PBEsol predicts that the close-packed step with a triangular microfacet (type B) between (111) terraces of Pt (platinum) (Fm-3m, no. 225) (11-fold coordinated Pt atom (neighbors within 3.32 Å) on the stepped (553) surface with 10.4 Å wide terraces and unreconstructed single-layer steps) has an outward displacement from the bulk site (normal to the vicinal surface) of 0.16 Å, a mean change in its bond lengths from the bulk of 0.8 % and a centre of its occupied d states (relative to the Fermi level) of -3.06 eV.
HISS predicts that In_i near the a-Al2O3/a-InGa3Zn2O8 interface (4.9 Å from interface 2 in a-Al2O3, bonded to 5 O for q = +3 and to 2 O for q = +1) (remark: one site in one model; one charge is only metastable; includes a wider rearrangement of the stack; the defect moves or rebonds away from this site; the same calculation in HSE06 missed its lab check) has a transition level above valence band of amorphous InGa3Zn2O8 (+3/+2) of 3.89 eV.
PBEsol predicts that t-Hf0.5Zr0.5O2 (P42/nmc) with 3.12% N on the anion sites and 1.56% compensating O vacancies (per O site) (epitaxial constraint: polar phase (111), biaxial strain -2%, orientation of lowest energy for this phase, 1 SQS, Hf16Zr16O61N2) (remark: the same calculation in r2SCAN+rVV10 missed its lab check; the tetragonal cell is distorted, and is tetragonal only on average; linear only in small fields; functionals disagree widely) has a mean static permittivity (at fixed strain) of 38.2, a static permittivity normal to the film (at fixed strain, with its fourfold axis at about 55° to the film's normal) of 48.0, a lowest principal static permittivity (at fixed strain) of 20.6, a middle principal static permittivity (at fixed strain) of 36.9 and a highest principal static permittivity (at fixed strain) of 57.2.
r2SCAN gives mode I cleavage on (110) in Si2N2O (disilicon dinitride oxide) (Cmc2_1, no. 36) (sinoite-type, c < b < a setting, cleaved across a 1.47 Å interplanar gap, both faces N-terminated) a rigid separation energy (at a rigid opening of 1.4 Å) of 4.625 J/m², a rigid separation energy (at a rigid opening of 1.9 Å) of 5.273 J/m², a rigid separation energy (at a rigid opening of 2.6 Å) of 5.597 J/m², a rigid separation energy (at a rigid opening of 3.6 Å) of 5.707 J/m² and a rigid separation energy (rigidly separated, far apart) of 5.736 J/m².